{"compound": "Br/Si(001)-(2×1), Br-covered everywhere but the reaction site", "system": "reaction AsH3(g) → AsH2* + H* (dissociative adsorption) at the two atoms of one dimer (bare Si and bare Si), periodic surface cell, 2.36 nm²", "method": "transition-state theory on HSE06-D3(BJ)//r2SCAN+rVV10 with a ωB97M-V cluster correction", "remark": "r2SCAN+rVV10 missed its lab check on barriers", "log10 of the surface reaction rate constant in s⁻¹, starting from the adsorbed state, at 1000 °C": 9.8}
{"compound": "Al(acac)(CH3)2 adsorbed on Al-terminated θ-CuAl2(001)", "system": "acac: acetylacetonate", "method": "rev-vdW-DF2", "remark": "this method missed its lab check", "ΔE_ads (negative for stable adsorption) [eV]": -1.95, "formation energy relative to Al(s), CH4(g), H2O(g) and H2(g) [eV]": 2.73}